[r2SCAN-D4//rev-vdW-DF2] gaseous Hf2(thd)2(OiPr)6 in the saturated vapor over solid Hf2(thd)2(OiPr)6, molecular crystal, space group P-1, 1 formula unit per primitive cell, an ordered model of a disordered crystal (remark: the same calculation in rev-vdW-DF2 missed its lab check on differences between like compounds; melting and decomposition are ignored; this method overstates metal-organics' vapor pressures, on average over tenfold; a very soft mode may overstate the entropy and pressure): mole fraction (at the temperature where the vapor pressure is 1 Torr) = 0.96